[TASK] H atom in an interstitial position near the boundary between orthorhombic Hf0.5Zr0.5O2(100) and amorphous Al2O3, 6.4 Å into the orthorhombic Hf0.5Zr0.5O2 from interface 1, bonded to 1 O at charge +1, bonded to 1 Hf + 2 Zr at charge -1 (remark: one site in one model; the same calculation in HSE06 missed its lab check): Et − EV (+1/-1, o-Hf0.5Zr0.5O2) = 3.38 eV